DFT results

PtSeS (space group P21/m, No. 11)
functional: r²SCAN+rVV10
mean on site force constant (Pt): 317 N/m
mean on site force constant (Se): 172 N/m
mean on site force constant (S): 166 N/m

Al2TeSe4 (space group I4/m, No. 87), 300 K
functional: r²SCAN+rVV10
lattice thermal conductivity (a): 4.1 W/(m K)
lattice thermal conductivity (b): 4.1 W/(m K)
lattice thermal conductivity (c): 6.5 W/(m K)

MoPt (space group Pmma, No. 51)
functional: r2SCAN
rms displacement along one axis at 0 K (Mo): 0.031 Å
rms displacement along one axis at 0 K (Pt): 0.026 Å

BaAg2VS4 (space group I222, No. 23)
functional: r2SCAN
remark: without LO-TO splitting
top optical phonon: 420 cm-1

MnO2 (space group I4/m, No. 87), 300 K
functional: r²SCAN+U
median speed (heat carriers along the best direction): 4.1 km/s
median lifetime (heat carriers along the best direction): 20 ps

Sr5Zr3F22 (space group P21212, No. 18)
functional: r2SCAN
largest shear thickness coupling k2: 0.1 %
largest clamped film e31f: 0.10 C/m²
largest harvesting figure: 0.11 GPa

Nd2Mo2O7 (space group I41/a, No. 88)
functional: r²SCAN+U
remark: without LO-TO splitting
top optical phonon: 697 cm-1

ErAgW2O8 (space group C2/m, No. 12)
functional: r2SCAN
mean on site force constant (Ag): 44 N/m
mean on site force constant (Er): 200 N/m
mean on site force constant (W): 797 N/m
mean on site force constant (O): 259 N/m